DFT results

compound & symmetry & case & theory & result & observed \\
\hline
Ba3In2O4S2 & I4/mmm & - & B3LYP & calculated maximum gap around the Fermi energy 1.625 eV; calculated occupied-unoccupied gap 1.625 eV & - \\
Cl$_8$FRe$_3$ & Cm, no. 8 & well-separated dopants & GW (G₀W₀@r²SCAN) & calculated maximum gap around the Fermi energy 2.354 eV; calculated occupied-unoccupied gap 2.354 eV & - \\
diindium trisulfide (In$_2$S$_3$) & R$\bar{3}$c, no. 167 & Cr replacing In (Cr$_{\mathrm{In}}$), 1/12 substitution & r²SCAN & calculated maximum gap around the Fermi energy 1.241 eV; calculated occupied-unoccupied gap 1.241 eV & undoped In2S3 (β, I41/amd): band gap 2.0 eV \\
MgVI$_4$ (magnesium vanadium iodide) & - & neutral I vacancy (Vac$_{\mathrm{I}}$) (next to 1 Mg and 2 V) in a sheet, 36-atom supercell & HSEsol & calculated maximum gap around the Fermi energy 1.578 eV; calculated occupied-unoccupied gap 1.520 eV; total spin moment m$_s$ of the cell 19 Bohr magnetons; largest local spin magnetic moment μ$_{spin}$ 2.861 Bohr magnetons & - \\